tetragonal (P42/nmc) HfO2 with La on 12.5% of the cation sites and compensating vacancies on 3.12% of the O sites, with the dopants filling adjacent cation planes in turn, normal to the polar phase's b axis (stress-free, Hf28La4O62 cell) was studied in r2SCAN+rVV10 (remark: the tetragonal cell is distorted, and is tetragonal only on average), where its Z*(La), mean equals 4.22 e, its Z*(Hf), mean equals 5.21 e and its Z*(O), mean equals -2.63 e.
polar orthorhombic Hf₀.₅Zr₀.₅O₂ whose cation sites are 12.5% La and 6.25% Ti, with 3.12% of the O sites vacant to compensate (0 GPa, Hf₁₃Zr₁₃La₄Ti₂O₆₂ quasirandom supercell, single configuration) was studied in r2SCAN+rVV10, where its Z*(La), mean equals 4.31 e, its Z*(Hf), mean equals 5.25 e, its Z*(Zr), mean equals 5.29 e, its Z*(Ti), mean equals 4.69 e and its Z*(O), mean equals -2.64 e.